First-principles data

According to r²SCAN, 6H-ZnS [P63mc] (+3% uniaxial strain along [11-20], other dimensions held) has a conduction-band effective mass of 0.19 m0. In the lab, unstrained ZnS (phase not stated) shows an electron mass of 0.28 m_e (at Γ).
According to PBE+U, LiEu2Ga7 [P-4m2] has a formation energy per atom of -0.44 eV per atom.
According to r²SCAN, W3Pd2 [I4/mmm] ((110) biaxial strain, ε = +1%) has a volume per atom of 15.3 Å3/atom.
At the PET-OMat-S (machine-learned potential) level, Fe9Al2Zn [P-3m1] shows an elastic stiffness c44 of 46.72 GPa, a Poisson's ratio (Hill) of 0.328, an aggregate compressional wave velocity V_P of 5.291 km/s, a polycrystalline transverse sound velocity of 2.675 km/s and a Debye temperature derived from elastic moduli of 388.1 K.
According to r2SCAN0, Li2CdPbO4 [P2/m] has a theoretical energy band gap of 3.01 eV.
According to GGA-PBEsol, CuBiO2 [P21/m] ((001) biaxial strain, ε = -0.75%) (remark: doubtful) has a static dielectric constant of 24.7.
At the HISS level, Y2Al3Si2 [C2/m] (-1.2% biaxial strain in the (100) plane) shows a theoretical energy band gap of 0.00 eV.
At the r²SCAN level, HfSi2 [P6222] shows a density of 8.116 g/cc, an avg. NN distance r_NN of 2.669 Å, a lattice parameter a of 4.932 Å, a cell parameter along the c axis of 6.836 Å and an avg. NN distance at the Hf site (10 neighbors) of 2.791 Å. As measured, HfSi2 (Cmcm) has a density of 8.03 g/cm³ (theoretical density).